Relaxed structures from a DFT study of gaseous Pt(CO)2(thf); name: dicarbonyl(tetrahydrofuran)platinum

They can include metastable forms and fragments. An ion may have rearranged or come apart. Learned potentials proposed many of the starting structures.

The neutral form of Pt(CO)2(thf) (6 C, 8 H, 3 O and 1 Pt atoms, singlet), relaxed in ωB97X-D3(BJ):
18
pbc="F F F"
Pt -1.532 -1.478 0.474
C -3.411 -1.526 0.749
O -4.515 -1.722 0.965
C -0.074 -2.657 0.659
O 0.708 -3.478 0.823
C 1.368 0.831 0.589
C 1.466 0.321 -0.869
C 0.084 0.635 -1.461
O -0.796 0.756 -0.337
C -0.038 1.438 0.668
H 1.467 -0.002 1.301
H 2.143 1.572 0.834
H 1.665 -0.76 -0.893
H 2.266 0.817 -1.437
H -0.318 -0.148 -2.118
H 0.089 1.595 -2.01
H -0.545 1.288 1.631
H -0.026 2.518 0.432

The cation of Pt(CO)2(thf) (6 C, 8 H, 3 O and 1 Pt atoms, charge +1, doublet), relaxed in ωB97X-D3(BJ):
18
pbc="F F F"
Pt -0.99 0.183 -2.027
C 0.779 0.18 -2.928
O 1.702 0.193 -3.572
C -2.094 0.348 -3.578
O -2.693 0.444 -4.529
C 0.335 -0.896 2.002
C 0.785 0.566 1.918
C -0.117 1.145 0.838
O -0.436 -0.006 -0.024
C 0.088 -1.251 0.547
H -0.596 -0.99 2.582
H 1.091 -1.551 2.458
H 1.842 0.63 1.614
H 0.672 1.105 2.869
H 0.358 1.914 0.213
H -1.074 1.521 1.228
H 1.016 -1.506 0.01
H -0.668 -2.029 0.38

The anion of Pt(CO)2(thf) (6 C, 8 H, 3 O and 1 Pt atoms, charge -1, doublet), relaxed in ωB97X-D3(BJ):
18
pbc="F F F"
Pt 0.321 0.765 2.504
C -0.178 -0.969 3.062
O -0.485 -2.05 3.391
C 0.827 2.49 1.925
O 1.143 3.554 1.552
C 0.488 -1.179 -0.704
C 0.815 0.254 -1.181
C -0.57 0.898 -1.337
O -1.466 -0.184 -1.585
C -1.049 -1.202 -0.676
H 0.881 -1.933 -1.405
H 0.905 -1.375 0.295
H 1.35 0.239 -2.145
H 1.428 0.796 -0.446
H -0.648 1.603 -2.18
H -0.856 1.414 -0.402
H -1.492 -2.154 -1.008
H -1.415 -0.966 0.34
